Calculated properties

We ran HSE06 on V(Y)^{×} (site 2 of 3) in ZrY5Sb6 (C2/m) (supercell of 36 atoms) and found that its density of states within about 0.4 eV of the Fermi energy is 0.164 states/eV per atom. We ran PBEsol on H(i)^{×} in ZnTi3N (P63/mmc) (supercell of 30 atoms) and found that its density of states within about 0.4 eV of the Fermi energy is 0.451 states/eV per atom. We ran r²SCAN on Zn5Ag2Ru (Fmmm) (remark: doubtful) and found that its density of states within about 0.4 eV of the Fermi energy is 0.347 states/eV per atom. We ran PBEsol on Cl(O) (next to 4 Sr) in Ru2Sr2O7 (I41/amd) (1/28 substitution) (remark: doubtful) and found that its density of states within about 0.4 eV of the Fermi energy is 0.585 states/eV per atom, its total spin moment ms of the cell is 0.008 μB and its largest on-site spin moment is 0.891 μB. When V(Ti)^{×} (site 2 of 4) in Ti2SiMoC4 (P3m1) (supercell of 48 atoms) is calculated with PBEsol (remark: doubtful: the average over energy may be far from the value at the Fermi level itself, and can even change the other way), the density of states within about 0.4 eV of the Fermi energy is 0.403 states/eV per atom. We ran WC on ZnNi6Hf (P-6m2) and found that its density of states within about 0.4 eV of the Fermi energy is 1.110 states/eV per atom and its largest on-site spin moment is 0.000 μB. When La6InPb2 (P-62m) is calculated with MS-B86bl, the density of states within about 0.4 eV of the Fermi energy is 1.340 states/eV per atom. When V(Sn)^{×} in SnPdPtRh (Pmmm) (supercell of 32 atoms) is calculated with TM, the density of states within about 0.4 eV of the Fermi energy is 0.883 states/eV per atom. When LaScP (I4/mmm) is calculated with r2SCAN-L, the density of states within about 0.4 eV of the Fermi energy is 1.179 states/eV per atom. When NbTa4Te4 (I4/m) is calculated with LDA, the density of states within about 0.4 eV of the Fermi energy is 0.599 states/eV per atom. When a neutral Ga-on-Pt antisite (site 3 of 3) in La2YPt4Ga3 (C222) (30-atom cell) is calculated with HSEsol, the density of states within about 0.4 eV of the Fermi energy is 0.484 states/eV per atom. We ran PBEsol on Ni5Ru4V4 (I4/m) and found that its density of states within about 0.4 eV of the Fermi energy is 0.985 states/eV per atom. We ran r²SCAN on Au3Sr7 (P63mc) and found that its density of states within about 0.4 eV of the Fermi energy is 0.795 states/eV per atom. We ran MS1 on Ge(Si) (site 1 of 3) in Ni3Co2Si10 (I4/mmm) (with 10% germanium) and found that its density of states within about 0.4 eV of the Fermi energy is 0.172 states/eV per atom. When V(Hf)^{×} (site 3 of 3) in Ga6Hf10C (P-31m) (supercell of 34 atoms) is calculated with r²SCAN, the density of states within about 0.4 eV of the Fermi energy is 0.643 states/eV per atom. When S substituting for P in La8As3P3N (R-3m) (1 in 6) is calculated with HSE06, the density of states within about 0.4 eV of the Fermi energy is 0.501 states/eV per atom. We ran PBEsol on V(O)^{×} in AlY3O (Pm-3m) (supercell of 40 atoms) and found that its density of states within about 0.4 eV of the Fermi energy is 0.584 states/eV per atom. When Pt3Co7Fe4 (P4mm) is calculated with AM05, the density of states within about 0.4 eV of the Fermi energy is 0.983 states/eV per atom, the spin polarization near the Fermi level is -59.83 % and the largest on-site spin moment is 2.720 μB. We ran optB86b-vdW+U+SOC on MnGdSb2O8 (P2) and found that its density of states within about 0.4 eV of the Fermi energy is 0.121 states/eV per atom, its largest on-site spin moment is 6.803 μB and its maximum absolute m_orb over all atomic sites is 0.033 μB. When V(Ag)^{×} in Al3AgNi (P3m1) (supercell of 45 atoms) is calculated with HSE06, the density of states within about 0.4 eV of the Fermi energy is 0.177 states/eV per atom. We ran optB88-vdW on Ir2CoNiRh2Al8 (Imm2) and found that its density of states within about 0.4 eV of the Fermi energy is 0.414 states/eV per atom. When Ta(Ti) in TiScSi (P4/nmm) (1/8 substitution) is calculated with AM05, the density of states within about 0.4 eV of the Fermi energy is 0.881 states/eV per atom. When v(V)^{×} (8-fold site) in V5P3N (P63/mcm) (supercell of 36 atoms) is calculated with HSE12s, the density of states within about 0.4 eV of the Fermi energy is 0.565 states/eV per atom. When Rh5IrWV (Amm2) is calculated with HSE06, the density of states within about 0.4 eV of the Fermi energy is 0.471 states/eV per atom, the G_VRH is 166.1 GPa, the Young's modulus (Voigt–Reuss–Hill average) is 425.9 GPa, the largest normal-mode wavenumber at the simulation cell's Brillouin-zone center is 259.3 cm⁻¹, the ΔH_mix relative to W2IrRh5 (Amm2) and V2IrRh5 (Amm2) is -5.310 meV/atom and the νH is 0.282.